Calculated properties

When P42/nmc Ce:ZrO2 (12.5% Ce on the cation sublattice, dopants filling adjacent (100) cation planes in sequence, indexed in the polar-phase cell) (relaxed lattice, Zr28Ce4O64 simulation cell) is calculated with r2SCAN+rVV10, the mean Born effective charge of Ce is 5.37 e, the mean Born effective charge of Zr is 5.52 e and the mean Born effective charge of O is -2.75 e.